Calculated properties

ordered SnS1.5Te0.5 (Pm, no. 6), substitutional germanium on the tin site (site 2 of 4), 1 of 8 replaced
functional: rVV10
substitution energy: 0.85 eV

Ga3Al4P6As (Cm), Pb substituting for Ga (site 1 of 3), 1 in 9
functional: DFT-r2SCAN
substitution energy: 2.40 eV

chalcopyrite copper gallium sulfide, substitutional phosphorus on the gallium site, 1 of 8 replaced
functional: PET-OMat-S (machine-learned potential)
substitution energy: 2.90 eV

RuAl2 (I4/mmm, no. 139), substitutional rhodium on the aluminum site, 1 of 18 replaced
functional: DFT-PBEsol
substitution energy: 0.59 eV

BiRu3O6 (R3, no. 146), substitutional iron on the ruthenium site (site 2 of 3), 1 of 9 replaced
functional: DFT-PBEsol
substitution energy: -1.11 eV

MgZr5In6 (P-1, no. 2), substitutional hafnium on the zirconium site (next to 8 In, 1 Mg and 3 Zr), 1 of 10 replaced
functional: DFT-r2SCAN
substitution energy: 0.40 eV

In7GaAsSb7 (Cm), Te substituting for Sb (site 1 of 7), 1 in 21
functional: DFT-HSE06
remark: doubtful
substitution energy: 0.09 eV

δ-Al3Ni2, substitutional platinum on the nickel site, 1 of 12 replaced
functional: rSCAN
remark: doubtful: it includes the strain energy of another functional's geometry
substitution energy: -0.91 eV

niobium monosulfide (NbS) (P-3m1, no. 164), substitutional cobalt on the niobium site, 1 of 18 replaced
functional: vdW-DF-C09
remark: doubtful: it includes the strain energy of another functional's geometry
substitution energy: 1.56 eV

wolframite-type InVO4 (P2/c), Mn substituting for V, 1 in 4
functional: DFT-r2SCAN
substitution energy: 3.85 eV

AgCu4Sn (F-43m, no. 216), substitutional germanium on the tin site, 1 of 4 replaced
functional: PET-OMAD-S (machine-learned potential)
substitution energy: 0.50 eV

La2Pt2Pd4B (I4/mmm, no. 139), substitutional zinc on the platinum site, 1 of 8 replaced
functional: rev-vdW-DF2
remark: doubtful: it includes the strain energy of another functional's geometry
substitution energy: 1.83 eV

Heusler TiCo2Al (Fm-3m, no. 225), substitutional molybdenum on the cobalt site, 1 of 16 replaced
functional: MACE-MPA-0 (machine-learned potential)
substitution energy: 1.71 eV

La7Zr (Fm-3m, no. 225), substitutional lutetium on the lanthanum site (next to 12 La), 1 of 28 replaced
functional: PET-OMAD-S (machine-learned potential)
substitution energy: -0.40 eV

Hf4Co7Ge6 (Im-3m, no. 229), substitutional lanthanum on the hafnium site, 1 of 8 replaced
functional: DFT-r2SCAN
substitution energy: 1.47 eV

TaIrCoAl (R3m, no. 160), substitutional cadmium on the aluminum site, 1 of 8 replaced
functional: MACE-MPA-0 (machine-learned potential)
substitution energy: 1.59 eV

MgCdZn2O4 (I-4, no. 82), substitutional phosphorus on the oxygen site, 1 of 16 replaced
functional: DFT-PBEsol
substitution energy: 4.80 eV

akimotoite (MgSiO3) (R-3), Ti substituting for Si, 1 in 14
functional: MACE-MPA-0 (machine-learned potential)
substitution energy: -0.78 eV

Sc4IrPt2Zn (R-3m, no. 166), substitutional magnesium on the scandium site (8-fold site), 1 of 16 replaced
functional: optPBE-vdW
substitution energy: 0.53 eV

wolframite-type scandium niobate, substitutional barium on the scandium site, 1 of 4 replaced
functional: DFT-r2SCAN
substitution energy: 5.53 eV

SnGe11 (P1), Sb substituting for Ge (site 9 of 11), 1 in 33
functional: PET-MAD-S 1.6 (machine-learned potential)
substitution energy: 0.53 eV

ZnNi2Se4 (I41/amd), In substituting for Zn, 1 in 4
functional: DFT-r2SCAN
substitution energy: 0.31 eV

HfP2S6 (Fdd2), Si substituting for P, 1 in 8
functional: DFT-r2SCAN
substitution energy: 0.29 eV

BaPd3Ga2 (P6/mmm, no. 191), substitutional gold on the palladium site, 1 of 18 replaced
functional: r²SCAN+SOC
remark: doubtful: it includes the strain energy of another functional's geometry
substitution energy: 0.65 eV

L12 Fe3Ga, substitutional bismuth on the gallium site, 1 of 8 replaced
functional: DFT-HSE06
substitution energy: 1.40 eV

Sr4N2HBr (R-3m, no. 166), substitutional oxygen on the nitrogen site, 1 of 8 replaced
functional: DFT-r2SCAN
substitution energy: -2.82 eV

As2Te3 (P-1), P substituting for As (3-fold site), 1 in 20
functional: rVV10
substitution energy: 0.38 eV

beta-molybdenum diboride (R-3m, no. 166), substitutional selenium on the boron site (site 1 of 2), 1 of 16 replaced
functional: r²SCAN+SOC
substitution energy: 3.44 eV

K2NbSnO6 (Fm-3m, no. 225), substitutional lead on the tin site, 1 of 4 replaced
functional: DFT-HSE06
substitution energy: 3.07 eV

Mg2HgZn2Se5 (I-4m2, no. 119), substitutional arsenic on the selenium site (next to 4 Mg), 1 of 25 replaced
functional: PET-OMat-S+D3(BJ) (machine-learned potential)
substitution energy: 2.57 eV

Al6Ge5 (R-3c), Bi substituting for Al, 1 in 24
functional: MACE-MPA-0 (machine-learned potential)
substitution energy: 0.76 eV

stannite Cu2ZnGeS4 (I-42m), Nb substituting for Zn, 1 in 5
functional: DFT (LDA)
remark: doubtful: it includes the strain energy of another functional's geometry
substitution energy: 1.24 eV